DFT-PBEsol predicts that Te₄Ti₅ (I4/m) has a modulus of rigidity of 45 GPa and an elastic modulus (E) of 113 GPa.